Computed values

Q: What does ωB97M-V//ωB97X-D3(BJ) give for gaseous CI3⁺ (cation of: triiodomethyl radical)?
A: The ground state multiplicity M is 1.

Task: estimate the scalar-relativistic ωB97M-V result for a pair of neutral C and Cl atoms in vacuum (lowest state found, referenced to the free atoms) (remark: not checked against measurements).
Answer: interaction potential at an internuclear distance of 0.8 Å 67.77 eV, interaction potential at an internuclear distance of 0.9 Å 37.61 eV, interaction potential at an internuclear distance of 1 Å 19.30 eV, interaction potential at an internuclear distance of 1.1 Å 8.492 eV, interaction potential at an internuclear distance of 1.2 Å 2.263 eV and interaction potential at an internuclear distance of 1.3 Å -1.220 eV

Task: estimate the r2SCAN on r2SCAN+rVV10 geometries result for intact adsorbed MoOCl4 on non-crystalline Al2O3 carrying 7.2 OH per nm² of surface (adsorption density 0.90 nm⁻²) (remark: one small patch, and a learned potential made the glass; the surface is metastable, as it has a lower form).
Answer: adsorbate-induced VL shift vs. the surface before adsorption 0.71 eV

Task: estimate the HSE06 (partly with r2SCAN force constants) + T-matrix and Boltzmann transport result for the O vacancy in α-Ga2O3 (1 × 10²⁰ neutral defects per cubic centimeter) (remark: the same calculation in r2SCAN missed its lab check; may not be converged in the phonon mesh; the change in the bonds probably reaches beyond the atoms calculated; a lower structure may have been missed; this charge state may not be the stable one).
Answer: in-plane (⊥ c) lattice thermal conductivity at 300 K 12.2 W/(m·K) and c-axis lattice thermal conductivity κ_L at 300 K 14.1 W/(m·K)

Q: What does r2SCAN+rVV10 give for one Xe atom in glassy Si4O5N2 (lowest-energy site in one cell, centered 2.58 Å from the nearest atom of the pristine glass, shortest contact Xe–O 2.91 Å) (remark: not checked against measurements; a learned potential made the glass)?
A: The dissolution energy (referenced to the free gas, negative if favorable) is 0.57 eV and the zero-point correction to the dissolution energy is 0.02 eV.

Q: What does ωB97M-V without VV10//ωB97X-D3(BJ) give for gaseous Ru(C6H6)2 (name: bis(benzene)ruthenium)?
A: The net dipole moment is 2.59 D.

Q: What does HSE06+D3(BJ) + transition-state theory with a kT/h prefactor give for a regular B-N bond near the interface of h-BN on monolayer WSe2 (1.9 Å into the h-BN from interface 1, total charge 0, reaction: among the atoms of B-N + H2, a step that breaks H-H and forms B-H and N-H) (remark: one path at one site in one model; a more direct path may be much lower; may include a change elsewhere in the stack; not checked against measurements)?
A: The log10 of the zero-point-energy-corrected forward reaction frequency in Hz (s⁻¹) at 125 °C is -10.2, the log10 of the zero-point-energy-corrected forward reaction frequency in Hz (s⁻¹) at 400 °C is -0.5, the log10 k_r (s⁻¹, ZPE-corrected, T = 125 °C) is 8.4 and the log10 k_r (s⁻¹, ZPE-corrected, T = 400 °C) is 10.5.

Task: estimate the DFT-PBEsol result for Ga on Rh's site at the 1/2⟨110⟩ 60° dislocation in Rh (Fm-3m) (Burgers vector 1/2⟨110⟩, line along ⟨110⟩, glide plane (111), one defect per 8.0 Å of line) (remark: the same calculation in r2SCAN missed its lab check in other metals).
Answer: defect–dislocation binding energy, positive for attraction 0.31 eV

Task: estimate the r2SCAN+rVV10 result for the reaction Si-O + HF → Si-F + H-O of one molecule with one Si-O bond in Si44O66 model of amorphous SiOₓ with x = 1.5 (at one 1.66 Å bond picked for a low transition state, with the attacked Si bonded to 3 O and 1 Si, and the leaving O to 2 Si at an angle of 121° to the bond, in the product) (remark: the glass is a bond-switching model).
Answer: q_Bader(attacked Si) 2.03 e, QTAIM charge of the leaving O atom -1.46 e, AIM charge on the fluorine atom from the reactant molecule -0.87 e and QTAIM charge of the transferred H atom 0.67 e

Q: What does DFT-r2SCAN give for an O atom (bonded to 4 In; 3.80 Å from the defect) at interstitial H (charge -1; as a hydroxyl; nearest metals In at 2.5 Å, In at 2.8 Å, In at 2.8 Å, In at 3.1 Å and In at 3.4 Å) in amorphous In-Zn oxide (In:Zn = 2:1) (remark: such values missed their lab check; a learned potential made the glass; metals trap two of the electrons, and in HSE06 such forms are almost never as stable as charge +1; includes a lasting rearrangement of the glass)?
A: The nuclear quadrupole coupling constant C_Q of ¹⁷O is 1.94 MHz and the EFG tensor asymmetry is 0.38.

Q: What does DFT-PBEsol give for ordered Sn-for-Si substitution (1 per 32 Si sites) in Si (#227) (neutral Si31Sn supercell, space group I-43m, uniaxial tension along [111], all other stress components relaxed) (remark: not checked against measurements; earlier instabilities weren't tested)?
A: The theoretical tensile strength, taken at the first true-stress peak is 19.4 GPa, the engineering strain corresponding to the ideal tensile strength is 17.5 % and the ideal tensile strength change (σ_alloy − σ_host)/σ_host is -3.9 %.

Task: estimate the r2SCAN+rVV10 result for wurtzite-phase ZnO ((0001)-oriented film at +3% epitaxial strain, biaxial, uniform switching through the hexagonal layered (h-BN-type) phase) (remark: this method missed its lab check; real films switch at far lower fields).
Answer: E_c (intrinsic, max. path slope, forward) 15.0 MV/cm and theoretical intrinsic coercivity from the steepest slope of the polarization-reversal path, backward 14.9 MV/cm

Task: estimate the harmonic transition-state theory on optB88-vdW//rev-vdW-DF2 result for the conversion of adsorbed HCOOH and adsorbed oxygen into adsorbed HCOO and adsorbed OH on Ru(0001) (remark: the same calculation in rev-vdW-DF2 missed its lab check on barriers).
Answer: log10 k_fwd (s⁻¹ per site, unit coverages) at 200 °C 9.4, log10 k_fwd (s⁻¹ per site, unit coverages) at 300 °C 10.1, log10 k_fwd (s⁻¹ per site, unit coverages) at 400 °C 10.6 and common logarithm of the rate constant of the back reaction in s⁻¹ per site, at 300 °C and unit coverages 7.1

Q: What does r2SCAN+rVV10 give for single Ti atom on freestanding 1T-ZrS2 monolayer with two S vacancies at nearest sites on opposite faces (as-landed position, N_sheet = 46 with PBC)?
A: The HOMO energy relative to the vacuum level on the atom's side is -4.77 eV and the lowest unoccupied level relative to vacuum on the atom side is -4.56 eV.

Task: estimate the PBE0-D3(BJ)/SMD//B3LYP-D4 result for the aqueous oxidation of the Si-Si bond of SiH2(OH)-SiH2CH3 (a cluster model of carbon-doped silicon) by peracetic acid (3 further explicit waters, etchant at 1 mol/L, multistep oxidation) (remark: this method missed its lab check).
Answer: overall free-energy barrier ΔG‡ (25 °C, largest climb from the reactants or any earlier minimum) 69.8 kJ mol⁻¹ and log10 of the reaction rate per bond in 1/s from the Eyring equation at 25 °C with 1 M etchant 0.6

Task: estimate the RPBE on rescaled rev-vdW-DF2 geometries result for S in place of one Ni atom 1.7 Å below the Ni/Si-terminated NiSi(111) surface (axes b < a < c, S relaxes off the site) (remark: the same calculation in rev-vdW-DF2 missed its lab check on pure metals; a host atom moved far off its site; metastable, as the impurity lies lower away from the site).
Answer: reaction energy for replacing one Ni with S, consuming H2S(g) and forming H2(g) and ferromagnetic Ni(s) 1.89 eV and ΔE_seg (this site minus the equivalent site at 4.0 Å depth) -1.46 eV

Task: estimate the DFT-r2SCAN result for orthorhombic ScNiSi3 (#65) (lattice parameters ordered b > a > c).
Answer: lattice parameter a 3.835 angstrom, lattice constant b 20.595 angstrom and length of lattice vector c 3.819 angstrom

Task: estimate the HSE06 on r2SCAN+rVV10 geometries result for antipolar orthorhombic (Pbca) Hf0.25Zr0.75O2 with uncompensated vacancies on 3.12% of the O sites (stress-free, one quasi-random Zr24Hf8O62 cell) (remark: not checked against measurements).
Answer: highest occupied level relative to that of the polar Pca2_1 phase, aligned at the anions -0.07 eV and conduction-band-minimum shift from the polar Pca21 phase's value, anion-aligned -0.02 eV

Task: estimate the RPBE result for interstitial B at the Σ11 (113)[1-10] symmetric tilt grain boundary in L12 Al3Sc (GB solute coverage = 0.9 atoms nm⁻²) (remark: not checked against measurements).
Answer: most-stable-site segregation energy, bulk Al3Sc same-site reference, negative when bound -1.29 eV

Q: What does CCSD(T)//ωB97X-D3(BJ) give for the gas-phase dissociative ionization e⁻ + AlMe3(NH3) → AlMe3 + NH3⁺ + 2 e⁻ (remark: not checked against measurements)?
A: The thermochemical reaction threshold ΔE(0 K) is 11.13 eV.

Task: estimate the r2SCAN+SOC result for L12 Al3Lu (Pm-3m) (remark: not checked against measurements).
Answer: squared Drude plasma energy 38.2 eV²

Q: What does r2SCAN+rVV10 give for polar orthorhombic (Pca21) ZrO2 with Sr on 3.12% of the cation sites and compensating vacancies on 1.56% of the O sites ((111) film at +3% biaxial strain, one quasi-random Zr31SrO63 cell, single domain, axis 1 the long one and 3 along the polarization as counted from fluorite) (remark: not checked against measurements)?
A: The stiffness coefficient C11 is 227 GPa, the stiffness coefficient C22 is 341 GPa, the stiffness coefficient C33 is 354 GPa, the stiffness coefficient C23 is 104 GPa, the stiffness coefficient C13 is 61 GPa and the stiffness coefficient C12 is 85 GPa.

Q: What does HSE06-D3(BJ)//r2SCAN+rVV10 give for the reaction O-H* + MoO2Br2 → O-MoOBr2(OH)* on amorphous MoO3 with an OH density of 4.1 nm⁻², as a model of native Mo oxide (1.46 nm² of surface per supercell) (remark: r2SCAN+rVV10 missed its lab check on barriers; from a constrained structure, not a true saddle; one patch of a glass that a learned potential made)?
A: The activation energy E_a referenced to the adsorbed state is 0.66 eV and the ΔE‡ relative to the separated reactants is -0.17 eV.

Task: estimate the CCSD(T)//ωB97X-D3(BJ) result for the gas-phase ion-pair formation e⁻ + IrHF3 → IrHF2⁺ + F⁻ + e⁻ (remark: not checked against measurements).
Answer: thermochemical reaction threshold ΔE(0 K) 9.84 eV